Calculations on PtNO2F6 (No. 65) with r²SCAN+D3(BJ) yield a mean atomic volume of 13 Å3/atom.

Calculations on CaC2-type YC2 (+2% biaxial strain in (001), no Poisson relaxation) with r2SCAN yield a calculated bandgap energy of 0.0 eV. In experiments on unstrained YC2 (CaC2 type (C11a), body-centred tetragonal, I4/mmm), the band gap is 0 eV (a metal, no gap).